Computed values

When monoclinic AlIn5N6 (Cm, no. 8) (ε_[100] = +2.25%, uniaxial) is calculated with WC (remark: doubtful: the gap is so narrow that the bands may be crossed or inverted), the calculated band gap E_g is 0.1 eV. We ran DFT-r2SCAN on cubic F3MnRb (remark: not the ground state) and found that its net magnetization is 1.0 Bohr magnetons per atom. When rhombohedral ordered Sc0.5Ga0.5N (R-3m, no. 166) (keeping the ScAlN2 lattice) is calculated with rev-vdW-DF2, the calculated band gap E_g is 1.4 eV. We ran DFT-r2SCAN on cubic SrHfO3 (Pm-3m) and found that its compression modulus is 180 GPa. When TiTaMo6 (P4/mmm) is calculated with rSCAN, the DOS within ~0.2 eV of E_F is 0.547 states/eV per atom. We ran CHGNet 0.3.0 (machine-learned potential) on ZrNbCN (P4/mmm) (-0.5% uniaxial strain along [001]) (remark: without LO-TO splitting) and found that its highest optical phonon frequency at Γ is 460 cm-1. We ran DFT-PBEsol on Hf2TiVO8 (Cm) (-0.75% uniaxial strain along [001]) and found that its cell volume per atom is 13 Å³/atom. We ran HSE06@PBE on orthorhombic HfO5W (Pmn21, no. 31) and found that its calculated band gap E_g is 2.6 eV. We ran DFT-PBEsol on tetragonal O2Zr (ε_[100] = +2%, uniaxial) and found that its lowest ω_opt(Γ) (< 0 if imaginary) is 52.99 cm-1, its average electronic part of the relative permittivity is 5.599 and its directionally averaged long-wavelength refractive index is 2.366. Experimentally, O2Zr (tetragonal, P42/nmc) has a refractive index of 2.05 (film, visible region, approximate). Experimentally, unstrained O2Zr (tetragonal, P42/nmc) has an electronic permittivity of 4.9 (orientation average). We ran PW91 on orthorhombic FeNi2Pt (Pmm2, no. 25) (ε_[100] = +1.5%, uniaxial) and found that its net magnetization is 1.2 Bohr magnetons per atom. When cubic CdS4Y2 (Fd-3m, no. 227) (1.5 GPa) is calculated with HSE06@PBE, the calculated direct band gap is 2.061 eV. When orthorhombic O7TaY3 (Cmcm, no. 63) (8 GPa) is calculated with optB88-vdW (remark: doubtful), the conduction-band effective mass is 0.93 m₀.